| Compound | Symmetry | Method | net magnetization [μB/atom] |
|---|---|---|---|
| TlNbI3Br3 | R3 | r2SCAN+rVV10 | 0.0 |